{"formula": "Pt5InAs", "sg": "P4/mmm", "case": "r2SCAN structure", "xc": "PBEsol + Boltzmann transport with a constant mean free path", "remark": "the same calculation in r2SCAN missed its lab check; a component's sign depends on the scattering that is assumed", "ordinary low-field Hall coefficient R_H for B ∥ a at 295 K (negative for electrons) [×10⁻¹⁰ m³/C]": -2.51, "normal Hall coefficient at 295 K in a weak magnetic field parallel to c (negative for n-type conduction) [×10⁻¹⁰ m³/C]": 17.4, "low-field ordinary Hall constant at 295 K, averaged over field directions (positive if hole-like) [×10⁻¹⁰ m³/C]": 4.14}
{"formula": "the gas-phase dissociation TaF3Cl2⁺ → TaF2Cl2 + F⁺", "xc": "ωB97M-V//ωB97X-D3(BJ)", "remark": "not checked against measurements", "0 K dissociation energy [eV]": 12.13}
{"formula": "amorphous Ta2N with one Ta atom replaced by Ru", "case": "averaged over sites", "xc": "r2SCAN", "remark": "not checked against measurements; a learned potential made the glass; some hops differ from the host atom's; only 2 sites gave a value; sites were chosen for an easy hop of the host's atom", "energy gained on bringing a Ta vacancy from far away to a neighbouring site [eV]": -0.11, "vacancy-hop activation energy relative to Ta self-diffusion (migration barrier difference minus binding energy) [eV]": -0.12}
{"formula": "layered hexagonal (held flat) Al0.83Sc0.17N with compensating vacancies on 2.08% of the cation sites and compensating vacancies on 2.08% of the N sites", "case": "zero stress, one Al39Sc8N47 special quasirandom structure (SQS)", "xc": "r2SCAN+rVV10", "remark": "not checked against measurements", "ΔE vs. wurtzite (B4) [meV per formula unit]": 114.0}
{"formula": "bare Ru(0001)", "case": "reaction [C4H9S]* + Hf(OiPr)4 → OiPr* + [C4H9S]Hf(OiPr)3 (Hf(OiPr)4 = tetraisopropoxohafnium) at a full inhibitor layer of butanethiol (bound by BuSH → C4H9S* + ½ H2; 5.7 per nm²), less one molecule per cell,, 1.57 nm² cell", "xc": "rev-vdW-DF2//r2SCAN+rVV10", "remark": "not checked against measurements; a structure isn't fully relaxed; from a constrained structure, not a true saddle", "TS energy relative to separated reactants [eV]": 4.64, "surface reaction barrier starting from the adsorbed state [eV]": 5.48}
{"formula": "amorphous InGaZnO4 with a low mass density of 5.24 g cm⁻³", "case": "In atom (bonded to 5 O; 3.74 Å from the defect) at an O vacancy holding one H (charge -1; as H on metal; the missing O was bonded to 2 In, 1 Ga and 1 Zn; nearest metals Zn at 1.8 Å, Ga at 1.9 Å, In at 2.0 Å, In at 2.6 Å and In at 3.8 Å)", "xc": "r2SCAN", "remark": "not checked against measurements; a learned potential made the glass; it may ionize in a larger cell; metals trap two of the electrons, and in HSE06 such forms are almost never as stable as charge +1; without the cell's charged background, about 0.2 eV higher per unit of positive charge; with the core hole its sign may differ", "initial-state In 1s core-level binding energy shift relative to the In average in the defect-free film [eV]": -0.39, "initial-state chemical shift of the In 1s XPS binding energy from the same atom's defect-free value [eV]": 0.22}
{"formula": "amorphous indium-zinc oxide (1:2 In:Zn)", "case": "Zn atom (bonded to 4 O at 1.92 to 2.11 Å) (the higher in coupling of 2 such), undefected host, quenched structure no. 1", "xc": "LAK on r2SCAN geometries", "remark": "such values missed their lab check; a learned potential made the glass", "⁶⁷Zn quadrupole coupling constant (C_Q) [MHz]": 17.8}
{"formula": "tetragonal P42/nmc ZrO2 with Ti substituting 6.25% of the cations", "case": "ε_xx = ε_yy = +3% referred to the polar phase's (111) plane, this phase's own lowest-energy orientation, one SQS realization, Zr30Ti2O64", "xc": "r2SCAN", "remark": "not checked against measurements; the tetragonal cell is distorted, and is tetragonal only on average", "mean optical dielectric constant": 5.04}
{"formula": "amorphous In-Zn oxide (In:Zn = 1:3)", "case": "Zn atom (bonded to 4 O; 3.18 Å from the defect) at an O vacancy holding two H (charge +2; as one H on metal and a hydroxyl; the missing O was bonded to 1 In and 3 Zn; nearest metals Zn at 2.0 Å, Zn at 2.3 Å, Zn at 2.4 Å, In at 2.4 Å and Zn at 3.2 Å)", "xc": "HSE06 on r2SCAN geometries", "remark": "such values missed their lab check; a learned potential made the glass", "⁶⁷Zn quadrupole coupling constant (C_Q) [MHz]": 22.2}
{"formula": "θ-Al2O3", "case": "oxygen divacancy (V(O)–V(O)), most stable configuration of each charge state", "xc": "r2SCAN", "remark": "the supercell may bias an open shell's anisotropy; not checked against measurements", "lowest eigenvalue of the elastic dipole tensor in charge state -1, with the Fermi level at the VBM (positive for lattice expansion) [eV]": -6.0, "middle eigenvalue of the elastic dipole tensor, charge state -1, E_F at the valence band maximum (positive for lattice expansion) [eV]": -1.7, "largest principal elastic dipole component, q = -1, Fermi level referenced to and set at the VBM (positive sign for lattice dilation) [eV]": 2.3}
{"formula": "bare InP(110)", "case": "surface In atom (bonded to 3 P, and to Cl of the adsorbate; 0.3 Å below the adsorbate-free surface's top heavy atom) beside the adsorbed product of the step MoO2Cl2 → MoO2Cl* + Cl*, coverage 0.68 per nm²", "xc": "PBEsol ΔSCF on r2SCAN+rVV10 geometries", "remark": "its lab check passed, but had no case like this; the product may have lower forms", "ΔE_B(In 3d5/2) relative to the substrate line [eV]": 0.15}
{"formula": "F⁻ production by DEA to gas-phase TaF2(NH2) with TaF(NH2) as the neutral fragment", "xc": "B2GP-PLYP-D3(BJ)//ωB97X-D3(BJ)", "remark": "not checked against measurements; a ground state's spin is unsure; spin-contaminated", "0 K thermochemical limit for the reaction [eV]": 3.26}
{"formula": "NiAl", "sg": "Pm-3m", "case": "unsupported Ø 0.86 nm nanowire with [110] axial orientation, made, periodic Al10Ni10 cell of 20 atoms, current parallel to the wire, at 300 K", "xc": "r2SCAN", "remark": "not checked against measurements", "ballistic Landauer conductance [G₀]": 5.26, "area-normalized ballistic conductance [×10¹⁵ S/m²]": 0.703, "per-area ballistic conductance ratio (G/A)/(G/A)_bulk": 0.684, "electrical conductivity normalized to the bulk value for the same constant relaxation time": 0.395}
{"formula": "zinc-blende InAs", "sg": "F-43m", "case": "Sr on In's site", "xc": "DD-RSH-CAM", "remark": "this method missed its lab check on levels", "zero-phonon line for hole capture in charge state -1 [eV]": 0.29}
{"formula": "the gas-phase dissociative ionization e⁻ + RuI(CO)2 → RuI(CO) + CO⁺ + 2 e⁻", "xc": "B2GP-PLYP-D3(BJ)//ωB97X-D3(BJ)", "remark": "not checked against measurements; a ground state's spin is unsure", "0 K thermochemical limit for the reaction [eV]": 16.39}
{"formula": "the reaction Cu(hfac)2* → Cu(CF3C(O)CC(CF3)O)(hfac)* + H* on Al-terminated θ-CuAl2(001) precovered with 15.9 Al per nm²", "case": "1.83 nm² cell, hfac: hexafluoroacetylacetonate", "xc": "rev-vdW-DF2", "remark": "this method missed its lab check on clean surfaces' barriers; only an estimate, as no saddle converged", "TS energy vs. gas-phase reactant [eV]": -2.25}
{"formula": "gaseous Nb(OH)3", "case": "name: trihydroxoniobium", "xc": "r2SCAN-D4//ωB97X-D3(BJ)", "remark": "a ground state's spin is unsure", "E(triplet) − E(singlet) [eV]": -0.15}
{"formula": "loss of the acac ligand from Al(acac)(CH3)* yielding Al(CH3)* + acac* on the Al/Rh termination of RhAl(110)", "case": "acac: acetylacetonate", "xc": "harmonic transition-state theory on rev-vdW-DF2", "remark": "this method missed its lab check on barriers", "base-10 logarithm of the forward reaction rate constant in s⁻¹ at 200 °C": 0.0, "base-10 logarithm of the forward reaction rate constant in s⁻¹ at 300 °C": 2.8, "base-10 logarithm of the forward reaction rate constant in s⁻¹ at 400 °C": 4.8, "common logarithm of the rate constant of the back reaction in s⁻¹ per site, at 300 °C and unit coverages": 8.7}
{"formula": "beryllium-doped wurtzite ZnO (4.17% of cation sites)", "case": "zero stress, one Zn46Be2O48 special quasirandom structure (SQS)", "xc": "r2SCAN+rVV10", "remark": "not checked against measurements", "static dielectric constant perpendicular to c at fixed strain": 8.68, "c-axis static dielectric constant, strain-clamped": 9.44}
{"formula": "BN", "sg": "F-43m", "case": "F replacing N, defect charge +1, spin magnetic moment 1 μ_B", "xc": "HSE06", "remark": "from a small supercell, whose images affect the defect strongly; rough, as an atom is too loosely held to be harmonic; rough, as its distortion may be an artifact of one k-point", "smallest eigenvalue of the on-site force-constant matrix of F [eV/Å²]": 4.6, "on-site IFC of F (intermediate axis) [eV/Å²]": 4.9, "on-site IFC of F (stiffest axis) [eV/Å²]": 6.9}
{"formula": "TiO2/SnO2 superlattice (anatase structure, (001) orientation)", "case": "2 and 2 cation planes in turn, stress-free, space group Pmma", "xc": "DD-PBE0 on r2SCAN+rVV10 geometries", "remark": "not checked against measurements", "computed bandgap [eV]": 3.8}
{"formula": "gaseous AlH2(NH2)", "case": "name: amidodihydridoaluminium", "xc": "B2GP-PLYP-D3(BJ)//ωB97X-D3(BJ)", "remark": "not checked against measurements", "adiabatic ionization energy (AIE) [eV]": 9.45}
{"formula": "first intermediate in the aqueous cleavage of the Ge-O bond of GeF3-OGe(OH)3 (a cluster model of GeO2) by F⁻", "case": "3 further explicit waters, etchant at 1 mol/L, associative path; at this point: adduct", "xc": "B3LYP-D4/C-PCM", "Ge-O bond distance (bond to the leaving group) [Å]": 1.765}
{"formula": "gas-phase dissociative ionization e⁻ + RhCp(C2H4) → RhCp + C2H4⁺ + 2 e⁻", "xc": "ωB97M-V//ωB97X-D3(BJ)", "remark": "not checked against measurements", "0 K thermochemical limit for the reaction [eV]": 11.89}
{"formula": "amorphous In-Ga-Zn oxide (In:Ga:Zn = 2:2:1)", "case": "Zn atom (bonded to 5 O at 1.97 to 2.24 Å), defect-free, quenched sample 5", "xc": "HSE06 on r2SCAN geometries", "remark": "such values missed their lab check; a learned potential made the glass", "⁶⁷Zn quadrupole coupling constant (C_Q) [MHz]": -13.2}
{"formula": "H adatom on fcc Cu(111), one per surface cell", "case": "slab cell with in-plane area A = 89 Å^2", "xc": "r2SCAN", "d_Cu-H (mean, added atom–substrate bonds) [Å]": 1.73}
{"formula": "W(110) whose terrace holds 5.3 Cl atoms per nm²", "case": "etch step *WCl4 + *Cl → WCl5(g) (the W is an adatom, and takes Cl from the terrace), 1.13 nm² slab cell", "xc": "rev-vdW-DF2//r2SCAN+rVV10", "remark": "not checked against measurements; a higher saddle may lie on the way", "activation barrier [eV]": 0.59, "transition-state energy relative to the adsorbed products [eV]": 0.20}
{"formula": "amorphous InGaZnO_x (In/Ga/Zn molar ratio 10/1/1)", "case": "In atom (bonded to 5 O; 3.61 Å from the defect) at interstitial H (charge +1; as a hydroxyl; nearest metals In at 2.6 Å, In at 2.7 Å, In at 2.7 Å, Ga at 2.9 Å and In at 3.0 Å)", "xc": "r2SCAN", "remark": "not checked against measurements; a learned potential made the glass; without the cell's charged background, about 0.2 eV higher per unit of positive charge; with the core hole its sign may differ", "initial-state In 1s core-level binding energy shift relative to the In average in the defect-free film [eV]": 0.28, "initial-state chemical shift of the In 1s XPS binding energy from the same atom's defect-free value [eV]": 0.09}
{"formula": "the reaction SiH3N(CH3)2* → N(CH3)2* + SiH3* on Mo(321)", "xc": "harmonic transition-state theory on rev-vdW-DF2", "remark": "this method missed its lab check on barriers; it probably has a faster way to split", "base-10 logarithm of the forward reaction rate constant in s⁻¹ at 200 °C": 11.4, "base-10 logarithm of the forward reaction rate constant in s⁻¹ at 300 °C": 11.7, "base-10 logarithm of the forward reaction rate constant in s⁻¹ at 400 °C": 11.9, "common logarithm of the rate constant of the back reaction in s⁻¹ per site, at 300 °C and unit coverages": 1.4, "log10 of the reactive sticking probability at 300 °C": 0.0}
{"formula": "aqueous cleavage of the B-O bond of [B(OH)3-OSiH3]⁻ (a cluster model of borosilicate glass) by acid hydrolysis with H3O⁺", "case": "with 3 extra water molecules treated explicitly, 1 mol L⁻¹ etchant, via a dissociative pathway", "xc": "LC-ωPBE-D3(BJ)/SMD//B3LYP-D4", "remark": "this method missed its lab check; the change with temperature is unreliable", "decadic logarithm of the Eyring–Polanyi rate per bond in s⁻¹ at 80 °C with etchant at 1 mol dm⁻³": 8.0, "decadic logarithm of the Eyring–Polanyi rate per bond in s⁻¹ at 160 °C with etchant at 1 mol dm⁻³": 8.6}
{"formula": "gaseous Fe(CO)2(NO)", "case": "name: dicarbonyl(nitrosyl)iron", "xc": "ωB97M-V//ωB97X-D3(BJ)", "remark": "spin-contaminated", "Fe 3d character of the vertically ionized orbital [%]": 59, "C 2p character of the vertically ionized orbital [%]": 20, "O 2p character of the vertically ionized orbital [%]": 13, "r_rms of the orbital vacated on vertical ionisation [Å]": 1.6}
{"formula": "Ta(CH3)Cl* → Ta(CH3)* + Cl* on the N-terminated ε-TaN(10-11) surface", "xc": "harmonic transition-state theory on optB88-vdW//rev-vdW-DF2", "remark": "the same calculation in rev-vdW-DF2 missed its lab check on barriers", "base-10 logarithm of the forward reaction rate constant in s⁻¹ at 200 °C": 7.7, "base-10 logarithm of the forward reaction rate constant in s⁻¹ at 300 °C": 8.8, "base-10 logarithm of the forward reaction rate constant in s⁻¹ at 400 °C": 9.5, "common logarithm of the rate constant of the back reaction in s⁻¹ per site, at 300 °C and unit coverages": 8.0}